- tetragonal Ba2In3Ga4Sn (space group P-4m2, no. 115): r²SCAN avg. Bader vol. (Ba) 28.4 Å^3, avg. Bader vol. (In) 27.4 Å^3, avg. Bader vol. (Ga) 24.2 Å^3, avg. Bader vol. (Sn) 30.1 Å^3
- triclinic Ba7Ag(BO3)6 (space group P-1, no. 2): r²SCAN avg. Bader vol. (Ag) 14.2 Å^3, avg. Bader vol. (Ba) 24.1 Å^3, avg. Bader vol. (B) 1.6 Å^3, avg. Bader vol. (O) 16.0 Å^3
- W2MoTe4Se2 (space group P3m1): r2SCAN+rVV10 avg. Bader vol. (W) 15.7 Å^3, avg. Bader vol. (Mo) 15.7 Å^3, avg. Bader vol. (Te) 30.0 Å^3, avg. Bader vol. (Se) 27.2 Å^3
- tetragonal Sc2TiAuN (space group P4/mmm, no. 123): r²SCAN avg. Bader vol. (Sc) 10.4 Å^3, avg. Bader vol. (Ti) 11.4 Å^3, avg. Bader vol. (Au) 33.8 Å^3, avg. Bader vol. (N) 12.9 Å^3